{"compound": "PbVO3", "space_group": "P4mm", "method": "HSE06 hybrid DFT", "theoretical least direct gap [eV]": 3.14}
{"compound": "HeCoF3", "space_group": "P4/mbm", "method": "r2SCAN+U", "density [g/cm³]": 3.57}
{"compound": "CsSnI3", "space_group": "P4/mbm", "method": "HSE06 hybrid DFT", "theoretical band gap [eV]": 0.72}
{"compound": "BaSrScNbO6", "space_group": "I-4", "method": "an optimally tuned hybrid (PBE-based, with a spin-orbit correction)", "theoretical excess of the least direct gap over the band gap, by the optimally tuned hybrid [eV]": 0.00}